Computed values

compound; space group; method; remark; formation energy [eV atom⁻¹]
Nb4Co4Sn3Pb; No. 215; rSCAN; doubtful: it includes the strain energy of another functional's geometry; -0.2
ordered NiGe0.5Si0.5; No. 11; DFT-LDA; -; -0.4
Ti2VCN2; No. 71; DFT-LDA; doubtful: it includes the strain energy of another functional's geometry; -1.6
Pb6Te2SeS3; C2/m; GGA-PBEsol; -; -0.5
majindeite (Mg2Mo3O8); -; GGA-PBEsol; doubtful: the cell's symmetry or starting geometry may have kept it from a lower structure; -2.3
Cd2HgSeTe2; Imm2; r2SCAN meta-GGA; doubtful: it includes the strain energy of another functional's geometry; -0.5
In2AlGaO6; R3; MACE-MPA-0 (machine-learned potential); -; -2.1
WReS2Se2; No. 6; GGA-PBE; doubtful: it includes the strain energy of another functional's geometry; -0.4
GaAl3N4; Cm; MACE-MPA-0 (machine-learned potential); -; -1.2
half-Heusler TiPtGe; -; GGA-PBEsol; -; -0.9
ordered Ge1.5Si1.5N4; No. 6; MACE-MPA-0 (machine-learned potential); -; -0.6
Fe2CoO3; No. 139; GGA-PBEsol; doubtful; -0.8
ordered HfSnS1.5Te1.5Se; No. 6; r2SCAN+rVV10; doubtful: it includes the strain energy of another functional's geometry; -0.8
CoAgAl2; P4/mmm; GGA-PBE; doubtful: it includes the strain energy of another functional's geometry; -0.3
Ag3TaSe4; No. 215; PET-OMat-S (machine-learned potential); -; -0.5
Ba2TaSnO6; No. 225; GGA-PBEsol; -; -2.6